DFT-LDA gives HfO2:Al,W (12.5 and 6.25 cat%, respectively) in the monoclinic P21/c phase (no applied stress, one SQS realization with cell contents Hf26Al4W2O64) (remark: not checked against measurements) an ε∞ (mean) of 5.00.
HSE gives ZrO2:Ca,Mo (6.25 and 6.25 cat%, respectively) in the monoclinic P21/c phase (no applied stress, one SQS realization with cell contents Zr28Ca2Mo2O64) (remark: not checked against measurements) an ε∞ (mean) of 4.60.
GGA-PBEsol predicts that monoclinic (P21/c) HfO2 with Ho on 12.5% of the cation sites and compensating vacancies on 3.12% of the O sites (stress-free, one quasi-random Hf28Ho4O62 cell) (remark: not checked against measurements) has an ε∞ (mean) of 4.82.
DFT-LDA predicts that polar o-Hf0.5Zr0.5O2 co-doped on the cation sublattice with Ge (6.25%) and Ce (6.25%) (no applied stress, one SQS realization with cell contents Hf14Zr14Ge2Ce2O64) (remark: not checked against measurements) has an ε∞ (mean) of 5.46.
DFT-LDA predicts that Sn-doped tetragonal Hf0.5Zr0.5O2 (P42/nmc) with 6.25% of the cation sites substituted (+2% biaxial strain relative to the polar phase's (111) plane, lowest-energy orientation for this phase, one Hf15Zr15Sn2O64 SQS cell) (remark: not checked against measurements; the tetragonal cell is distorted, and is tetragonal only on average) has an ε∞ (mean) of 5.27.
r2SCAN+rVV10 gives monoclinic (P21/c) HfO2 with La on 6.25% of the cation sites and compensating vacancies on 1.56% of the O sites, with the dopants filling adjacent cation planes in turn, normal to the polar phase's b axis (stress-free, Hf30La2O63 cell) (remark: not checked against measurements) an ε∞ (mean) of 4.58.
r2SCAN+rVV10 predicts that polar o-ZrO2 co-doped on the cation sublattice with La (9.38%) and V (9.38%) (no applied stress, one SQS realization with cell contents Zr26La3V3O64) (remark: not checked against measurements; the polar phase is strongly distorted) has an ε∞ (mean) of 5.18.
HSE gives Ag-substituted polar orthorhombic Hf0.5Zr0.5O2 with Ag on 6.25% of cation sites and 4.69% of the O sites vacant to compensate it (no applied stress, one SQS realization with cell contents Hf15Zr15Ag2O61) (remark: not checked against measurements) an ε∞ (mean) of 4.50.
DFT-LDA gives Sc,Cl-codoped monoclinic Hf0.5Zr0.5O2 (P21/c) with Sc on 6.25% of cation sites and Cl on 3.12% of anion sites (no applied stress, one SQS realization with cell contents Hf15Zr15Sc2O62Cl2) (remark: not checked against measurements) an ε∞ (mean) of 5.23.
r²SCAN gives P42/nmc-phase HfO2 with 3.12% Sr cation substitution, charge-compensated by vacancies on 1.56% of O sites, plus uncompensated vacancies on another 1.56% of O sites (no applied stress, one SQS realization with cell contents Hf31SrO62) (remark: not checked against measurements; the tetragonal cell is distorted, and is tetragonal only on average) an ε∞ (mean) of 4.81.
HSE predicts that t-phase HfO2 (space group P42/nmc) with 9.38 cation% La and 9.38 cation% V (no applied stress, one SQS realization with cell contents Hf26La3V3O64) (remark: not checked against measurements; the tetragonal cell is distorted, and is tetragonal only on average) has an ε∞ (mean) of 4.50.
r²SCAN gives polar o-Hf0.5Zr0.5O2 co-doped on the cation sublattice with Zn (6.25%) and W (6.25%) (no applied stress, one SQS realization with cell contents Hf14Zr14Zn2W2O64) (remark: not checked against measurements) an ε∞ (mean) of 4.99.
r²SCAN predicts that t-phase Hf0.5Zr0.5O2 (space group P42/nmc) with 3.12 cation% Al and 3.12 cation% P (no applied stress, one SQS realization with cell contents Hf15Zr15AlPO64) (remark: not checked against measurements; the tetragonal cell is distorted, and is tetragonal only on average; the cell is held, and may deform if free) has an ε∞ (mean) of 4.78.
GGA-PBEsol gives monoclinic (P21/c) ZrO2 with Sr on 6.25% of the cation sites and Nb on 12.5% of the cation sites (stress-free, one quasi-random Zr26Nb4Sr2O64 cell) (remark: not checked against measurements) an ε∞ (mean) of 5.44.